First-principles data

Task: estimate the PET-OMat-S (machine-learned potential) result for scandium indium aluminum nitride (Sc3In2Al2N7) (#166) (+2% biaxial strain in the (0001) plane).
Answer: strain energy 12.29 meV per atom and average in-plane normal stress (+ tensile, − compressive) 8.582 GPa

Q: What does PBEsol give for Ti4Ni4In2BiSb (#82) (-1.5% biaxial strain in the (001) plane, other dimensions held)?
A: The strain energy is 7.875 meV per atom and the average in-plane normal stress (+ tensile, − compressive) is -5.091 GPa.

Task: estimate the PET-OMAD-S (machine-learned potential) result for the Pt-Au compound PtAu4 (#87) (-1.5% biaxial strain in the (100) plane).
Answer: strain energy 2.544 meV per atom and average in-plane normal stress (+ tensile, − compressive) -1.785 GPa

Q: What does PBEsol give for lanthanum lutetium yttrium oxide (LaLuY2O6) (#6) (-0.5% uniaxial strain along [100])?
A: The strain energy is 0.130 meV per atom and the longitudinal stress in uniaxial tension (+) or compression (−) is -0.604 GPa.

Q: What does PBEsol give for CuBC4N4 (copper(I) tetracyanoborate) (#215) (+1.2% biaxial strain in the (111) plane)?
A: The strain energy is 0.836 meV per atom and the average in-plane normal stress (+ tensile, − compressive) is 0.765 GPa.

Task: estimate the r²SCAN result for In3Al2P4Sb (#160) (+4.5% biaxial strain in the (0001) plane).
Answer: strain energy 41.41 meV per atom and average in-plane normal stress (+ tensile, − compressive) 5.447 GPa

Task: estimate the PET-OMat-S (machine-learned potential) result for marcasite iron disulfide (#58) (+0.75% biaxial strain in the (001) plane).
Answer: strain energy 1.551 meV per atom and average in-plane normal stress (+ tensile, − compressive) 2.391 GPa

Task: estimate the PBEsol result for tetragonal lanthanum vanadate (+1% uniaxial strain along [001]).
Answer: strain energy 1.051 meV per atom and longitudinal stress in uniaxial tension (+) or compression (−) 2.351 GPa

Q: What does CHGNet 0.3.0 (machine-learned potential) give for barium strontium oxide (Ba3SrO4) (#221) (+1.5% shear strain between [110] and [001])?
A: The strain energy is 0.405 meV per atom and the shearing stress is 0.406 GPa.

Task: estimate the PBEsol result for Al4PAs2Sb (P-42m) (+2.4% uniaxial strain along [110], other dimensions held).
Answer: strain energy 5.086 meV per atom and longitudinal stress in uniaxial tension (+) or compression (−) 2.865 GPa

Task: estimate the PET-OMat-S (machine-learned potential) result for Fe4Al3 (I4/mmm) (+4.5% uniaxial strain along [001], other dimensions held).
Answer: strain energy 11.53 meV per atom and longitudinal stress in uniaxial tension (+) or compression (−) 6.199 GPa

Q: What does r2SCAN+D4 give for In3Ga2P2Sb3 (#160) (-1% uniaxial strain along [0001])?
A: The strain energy is 0.889 meV per atom and the longitudinal stress in uniaxial tension (+) or compression (−) is -0.998 GPa.

Q: What does MACE-MPA-0 (machine-learned potential) give for L12 Ni3In (-2.4% uniaxial strain along [001])?
A: The strain energy is 2.791 meV per atom and the longitudinal stress in uniaxial tension (+) or compression (−) is -2.705 GPa.

Q: What does r²SCAN give for CaCu2SiS4 (#121) (+1.6% uniaxial strain along [100])?
A: The strain energy is 0.716 meV per atom and the longitudinal stress in uniaxial tension (+) or compression (−) is 0.753 GPa.

Q: What does PET-OMAD-S (machine-learned potential) give for hafnium germanide (Hf2Ge) (#140) (+4.5% shear strain between [001] and [110])?
A: The strain energy is 9.947 meV per atom and the shearing stress is 3.821 GPa.

Task: estimate the PET-OMAD-S+D3(BJ) (machine-learned potential) result for beryllium zinc telluride (BeZn3Te4) (#121) (-2% biaxial strain in the (001) plane).
Answer: strain energy 5.022 meV per atom and average in-plane normal stress (+ tensile, − compressive) -1.600 GPa

Q: What does MACE-MPA-0 (machine-learned potential) give for hexagonal iron germanide (#191) (+3% biaxial strain in the (10-10) plane)?
A: The strain energy is 18.37 meV per atom and the average in-plane normal stress (+ tensile, − compressive) is 6.356 GPa.

Q: What does PBEsol give for W3SiGe5 (#5) (+1.8% shear strain between [001] and [010])?
A: The strain energy is 1.538 meV per atom and the shearing stress is 1.871 GPa.

Q: What does r2SCAN+rVV10 give for epsilon-molybdenum trioxide (+1.5% biaxial strain in the (001) plane)?
A: The strain energy is 3.704 meV per atom and the average in-plane normal stress (+ tensile, − compressive) is 3.134 GPa.

Q: What does r²SCAN give for LuAuGe (P63mc) (+2% uniaxial strain along [1-100], other dimensions held)?
A: The strain energy is 4.383 meV per atom and the longitudinal stress in uniaxial tension (+) or compression (−) is 3.406 GPa.

Q: What does PET-MAD-S 1.6 (machine-learned potential) give for B8 aluminum arsenide (-2.4% biaxial strain in the (0001) plane)?
A: The strain energy is 11.13 meV per atom and the average in-plane normal stress (+ tensile, − compressive) is -4.164 GPa.

Q: What does PBEsol give for Ag2CdGeSeTe3 (#8) (+2% uniaxial strain along [100], other dimensions held)?
A: The strain energy is 2.497 meV per atom and the longitudinal stress in uniaxial tension (+) or compression (−) is 1.329 GPa.

Task: estimate the PBEsol result for SrSiO3 (strontium metasilicate) (#221) (-1.6% uniaxial strain along [110]).
Answer: strain energy 3.442 meV per atom and longitudinal stress in uniaxial tension (+) or compression (−) -6.743 GPa

Task: estimate the PET-OMat-S (machine-learned potential) result for rock-salt tantalum carbide (+1.6% biaxial strain in the (110) plane, other dimensions held).
Answer: strain energy 12.49 meV per atom and average in-plane normal stress (+ tensile, − compressive) 10.69 GPa

Task: estimate the PBEsol result for MgZn3S2Se2 (#160) (+1% uniaxial strain along [0001], other dimensions held).
Answer: strain energy 0.812 meV per atom and longitudinal stress in uniaxial tension (+) or compression (−) 1.201 GPa

Task: estimate the rVV10 result for Sn3S2Se4 (#8) (+1.5% biaxial strain in the (001) plane, other dimensions held).
Answer: strain energy 3.096 meV per atom and average in-plane normal stress (+ tensile, − compressive) 1.226 GPa

Q: What does PBEsol give for indium gallium aluminum antimonide (InGa2AlSb4) (#82) (+1% uniaxial strain along [110])?
A: The strain energy is 0.677 meV per atom and the longitudinal stress in uniaxial tension (+) or compression (−) is 0.717 GPa.

Task: estimate the PBEsol result for Na2LaO6I (#148) (+2% biaxial strain in the (11-20) plane, other dimensions held).
Answer: strain energy 7.046 meV per atom and average in-plane normal stress (+ tensile, − compressive) 3.878 GPa

Q: What does MACE-MPA-0+D3(BJ) (machine-learned potential) give for YBiO2I2 (#99) (+3% biaxial strain in the (001) plane, other dimensions held)?
A: The strain energy is 18.61 meV per atom and the average in-plane normal stress (+ tensile, − compressive) is 3.872 GPa.

Task: estimate the PET-OMat-S+D3(BJ) (machine-learned potential) result for 3R-molybdenum disulfide (+1.2% shear strain between [1-100] and [0001]).
Answer: strain energy 0.119 meV per atom and shearing stress 0.175 GPa

Task: estimate the r2SCAN+D3(BJ) result for MgCu2SiS4 (#121) (+2.25% biaxial strain in the (001) plane, other dimensions held).
Answer: strain energy 10.57 meV per atom and average in-plane normal stress (+ tensile, − compressive) 3.916 GPa

Task: estimate the Stillinger-Weber (force field) result for cadmium mercury telluride (Cd2Hg3Te5) (#160) (-1% biaxial strain in the (0001) plane).
Answer: strain energy 1.564 meV per atom and average in-plane normal stress (+ tensile, − compressive) -0.739 GPa